r2SCAN meta-GGA gives Al<sub>4</sub>InAs<sub>3</sub>Sb<sub>2</sub> in Imm2, orthorhombic an electron effective mass of 0.14 m_0.
PET-MAD-S 1.6 (machine-learned potential) predicts that Cd<sub>2</sub>Ge in Fm-3m, cubic has a speed of sound (longitudinal, polycrystalline) of 3.182 km s⁻¹, a polycrystalline shear wave velocity of 1.423 km s⁻¹ and an elastic Debye temperature θ<sub>D</sub> of 167.9 K.
r2SCAN+SOC predicts that YAu4In in Cmmm has a mean atomic volume of 20 Å³ per atom.
GGA-PBEsol gives InAg<sub>2</sub>Lu in Fm-3m, cubic (constrained to the ScAg<sub>2</sub>In lattice) a density of electronic states g(E) within roughly 0.2 eV on either side of the Fermi level of 0.323 states/eV per atom, a mean magnitude of the group velocity on the Fermi surface of 7.720 10⁵ m/s, a direction-averaged ω<sub>p</sub> of 5.272 eV and a (ρλ)_avg over directions of 14.13 10⁻¹⁶ Ω m².
PBEsol+SOC predicts that V4MoAl in P4/mmm (at 4 GPa) has a density of electronic states g(E) within roughly 0.2 eV on either side of the Fermi level of 0.802 states/eV per atom.
r2SCAN+SOC predicts that Mn2N in Pnnm has a magnetic moment of 1.7 μB per atom.
EAM (force field) gives Ta3WCo2 in Fmm2 (-1.5% biaxial strain in the (001) plane) a strain-induced change in total energy of 6.875 meV atom⁻¹ and an avg. in-plane stress (+ = tension) of -4.893 GPa.
vdW-DF-cx predicts that PdCu<sub>2</sub>Cr in P4/mmm, tetragonal (constrained to the CrPt<sub>2</sub>Pd lattice) has a density of electronic states g(E) within roughly 0.2 eV on either side of the Fermi level of 0.650 states/eV per atom, a mean magnitude of the group velocity on the Fermi surface of 3.304 10⁵ m/s, a spin polarization P close to the Fermi level of 68.98 % and a largest local spin magnetic moment μ<sub>spin</sub> of 3.437 μ_B.
r2SCAN meta-GGA gives Al<sub>2</sub>NiCu<sub>2</sub>Zr<sub>3</sub>Mg in Amm2, orthorhombic a mean atomic volume of 17 Å³ per atom.
GGA-PBEsol gives NiLi in R-3m, rhombohedral a direction-averaged ω<sub>p</sub> of 4.159 eV, an ω<sub>p</sub> (basal plane) of 5.048 eV, a Drude plasma energy ħω_p along the c axis of 0.964 eV, a (ρλ)_avg over directions of 13.87 10⁻¹⁶ Ω m², a ρ<sub>0λ</sub> within the basal plane of 9.702 10⁻¹⁶ Ω m² and a ρλ along the c-axis of 98.97 10⁻¹⁶ Ω m².
GGA-PBEsol predicts that Bi<sub>2</sub>Ru<sub>2</sub>ZrHf in P-4m2, tetragonal has an elastic stiffness coefficient c<sub>33</sub> of 211.1 GPa, an elastic stiffness coefficient c<sub>44</sub> of 29.36 GPa, a Hill-averaged Poisson ratio of 0.375, a speed of sound (longitudinal, polycrystalline) of 4.062 km s⁻¹, a polycrystalline shear wave velocity of 1.818 km s⁻¹ and an elastic Debye temperature θ<sub>D</sub> of 219.4 K.
HSEsol predicts that SnInAu in P4/nmm, tetragonal has a density of electronic states g(E) within roughly 0.2 eV on either side of the Fermi level of 0.329 states/eV per atom.
MS2 gives orthorhombic strontium aluminum gallium selenide (SrAlGaSe4) in Ama2, no. 40 (remark: doubtful: it includes the strain energy of another functional's geometry) a formation enthalpy of -1.3 eV atom⁻¹.
SevenNet-l3i5 (machine-learned potential) predicts that TaZrYO<sub>6</sub> in P4<sub>2</sub>nm, tetragonal (remark: without LO-TO splitting) has a highest phonon wavenumber at q = 0 (without LO–TO splitting) of 777 cm-1.
GGA-PBEsol predicts that SnAuAs in R3m, rhombohedral (remark: doubtful) has an ε(0) of 15.
GGA-PBEsol predicts that TlY<sub>2</sub>RbS<sub>4</sub> in P-6m2, hexagonal has a lowest ω<sub>opt</sub>(Γ) (< 0 if imaginary) of 42.35 cm-1, an ε<sub>∞</sub> (isotropic average) of 6.113, an orientationally averaged refractive index in the long-wavelength limit of 2.473 and a birefringence Δn (n<sub>e</sub> − n<sub>o</sub>) of -0.135.